- single Mg-for-Si substitution 2.6 Å under the mixed Si–Ti termination of Ti$_{5}$Si$_{3}$(0001): RPBE on rescaled rev-vdW-DF2 geometries (remark: the same calculation in rev-vdW-DF2 missed its lab check on pure metals; run without spin, though it may be magnetic; reference state: run without spin, though it may be magnetic) segregation energy (from the like site 5.1 Å deep, negative if this site is favored) -0.15 eV
- Si [Fd$\bar{3}$m, cubic], Bi substituting for Si at the (111) coherent twin boundary, charge 0, with its carrier, as in a heavily doped crystal: PBEsol on rescaled r2SCAN geometries (VASP) (remark: not checked against measurements) segregation energy (on the site nearest the fault plane, negative if bound) -0.052 eV, segregation energy (on the site near the fault that is lowest in r2SCAN, but not in this method, negative if bound) -0.045 eV
- Si at one Ti site 2.2 Å deep in the TiN(100) slab: RPBE on rescaled rev-vdW-DF2 geometries (remark: the same calculation in rev-vdW-DF2 missed its lab check on pure metals; run without spin, though it may be magnetic; reference state: run without spin, though it may be magnetic) segregation energy (from the like site 4.2 Å deep, negative if this site is favored) 0.13 eV
- substitutional Pd at the Si site 3.0 Å below the Co/Si-terminated CoSi(100) surface: BEEF-vdW on rescaled rev-vdW-DF2 geometries (remark: the same calculation in rev-vdW-DF2 missed its lab check on pure metals) segregation energy (from the like site 4.4 Å deep, negative if this site is favored) -0.05 eV